At the rSCAN level, a two-dimensional crystal of BaSrBi4O8 (remark: doubtful: it includes the strain energy of another functional's geometry) shows an alloy formation energy referenced to the corresponding SrBi2O4 and BaBi2O4 sheets of 4.971 meV per atom.